Simulation summary

TM predicts that BaGeP₂Se₈ in C2/m has a ΔHf of -0.37 eV per atom.
DFT-HSE06 predicts that AgHg₂I₅ in P1 has a calculated bandgap energy of 2.48 eV.
DFT-PBEsol gives Ca₂Ge₂Te₃Se in Pm an effective mass of electrons of 0.19 mₑ.
DFT-PBEsol gives Ga₅AlP₃Sb₃ in P3m1 (on the lattice of Ga5AlP3As3) a density of states N(E) averaged over approximately EF ± 0.4 eV of 0.076 states/eV per atom.
DFT-HSE06 gives PtAuIn₂ in P3̄m1 a lowest ω_opt(Γ) (< 0 if imaginary) of 82.48 1/cm.
DFT-PBEsol predicts that In₂NP in P3m1 has a cell volume per atom of 20.1 Å^3/atom.
DFT-PBEsol gives Ca₃Zn₂P₄ in C2/m (remark: without LO-TO splitting) a highest-frequency Γ mode without LO–TO splitting of 419 1/cm.
DFT-r2SCAN gives KInCl₃ in R3 (-0.5% biaxial strain in the (0001) plane) (remark: without LO-TO splitting) a highest-frequency Γ mode without LO–TO splitting of 260 1/cm.